First-principles data

DFT-r2SCAN predicts that an In atom (with a share of the trapped electrons; neighbours O at 2.12, 2.12, 2.16 and 2.50 Å; nearest metal Zn at 2.69 Å; 1.7 Å from the defect) at an O vacancy holding one H (charge -1; as H on metal; the missing O was bonded to 2 In and 2 Zn; nearest metals In at 1.7 Å, Zn at 1.8 Å, In at 2.1 Å, Zn at 2.3 Å and Ga at 3.4 Å) in InGaZnO₄ (amorphous, low density, 5.24 g/cm³) (remark: a learned potential made the glass; it may ionize in a larger cell; metals trap two of the electrons, and in HSE06 such forms are almost never as stable as charge +1) has a gain ΔNs in sphere-integrated s-state occupation, referenced to the same atom in the defect-free system of 0.13.
r²SCAN+rVV10 predicts that Y,F-codoped polar orthorhombic HfO₂ (Pca2₁) with Y on 6.25% of cation sites and F on 3.12% of anion sites (zero external stress, one special quasi-random Hf₃₀Y₂O₆₂F₂ cell, domain-wall-free switching with interchange of the spacer and polar layers) (remark: this method missed its lab check; another path to the same state is lower; real films switch at far lower fields) has an Ec (intrinsic, max. path slope, forward) of 17.4 MV/cm and an Ec,int from the path's maximum slope, backward direction of 12.7 MV/cm.
scalar-relativistic PBE0 predicts that a free pair of neutral iron and bromine atoms (most stable electronic state found within the spin-unrestricted approach) (remark: unlike r2SCAN's) has a net number of unpaired electrons at 0.4 Å of 1.
ωB97M-V/SMD//B3LYP-D4 with no outer waters predicts that aqueous [WO2(OH)(H2O)3]⁺ (distorted octahedral, singlet) has an intrinsic atomic orbital partial charge on tungsten of 2.07 e, a mean IAO charge of the aqua ligands of 0.20 e, a hydroxide ligand IAO charge of -0.34 e, an average IAO charge per oxo ligand of -0.66 e and a max q_IAO(H) of 0.460 e.